Calculations on monoclinic Ag2 Be1 S4 Si1 [Pc] with r²SCAN+rVV10 yield a lowest zone-center optical phonon frequency of 39 cm-1, a highest zone-centre vibrational frequency including the LO shift of 591 cm-1 and a largest principal static dielectric constant of 8.34.
Calculations on Ba3Nb6Si4O26 [P31m] (no spin) with r2SCAN meta-GGA yield a heat of formation of -3.11 eV/atom.
With r2SCAN meta-GGA, we obtain for Th2S3-type Ti2O3 a density ρ of 5.30 g cm⁻³, an energy relative to competing phases of -20 meV atom⁻¹ and an energy of cohesion of 6.74 eV/atom. Experimentally, Ti2O3 (R-3c) has a density of 4.5868 g/cm³ (298 K) and a cohesive energy of 6.666 eV per atom.
Calculations on BZT (Ba3ZnTa2O9) with r²SCAN+rVV10 yield a volume per atom of 13.6 Å3/atom.
Calculations on stannite CuZn2GaSe4 [I-42m] with DD-RSH-CAM with spin-orbit coupling yield an offset of the lowest direct gap above the band gap calculated with DD-RSH-CAM of 0.00 eV.
With r2SCAN meta-GGA, we obtain for Rb3MgH5 [I4/mcm] a theoretical bandgap of 3.46 eV.
With MPB, on r²SCAN with the gap of HSE06, we obtain for orthorhombic Cd1 Cu2 S3 Si1 Te1 [Pmn21] a smallest centre-to-centre separation of a waveguide pair at λ = 1310 nm of 1191 nm.
Calculations on Hf3Sn [P63/mmc] with r²SCAN, with independent particles yield an imaginary part of the film's refractive index at 365 nm of 2.48 and a n (film, λ = 365 nm) of 2.56.